Ca2(Se2O5)(SeO3) (space group P-1), interstitial O by DD-RSH-CAM => transition level (0/2−) above E_v 4.21 eV, transition level (0/2−) below E_c 2.49 eV
In2V0.375Ti0.625O5 (space group Pna2_1), random-alloy phase by r²SCAN+U => volume 12 Å^3/atom